SnPbSc$_2$O$_6$ in R3, +1% biaxial strain in the (0001) plane | SevenNet-l3i5 (machine-learned potential) | strain energy per atom: 2.239 meV per atom | direction-averaged in-plane stress σ$_{ip}$ (positive for tension): 2.658 GPa